DFT results

crystal & space group & method & result \\
\hline
Ti$_7$K$_7$SbTe$_{13}$ & P1 & r2SCAN & shear modulus μ 18 GPa; modulus of elasticity 47 GPa \\
GaAl3O6 & R-3 & r2SCAN & total magnetic moment per atom 0.00 μB/atom \\
TiCuSbS$_4$ & I$\bar{4}$2d & r²SCAN+rVV10 & calculated E$_g$^dir 0.25 eV \\
Ag$_2$TeO$_2$ & P$\bar{3}$m1 & r²SCAN+rVV10 & formation energy from the elements -0.43 eV/atom \\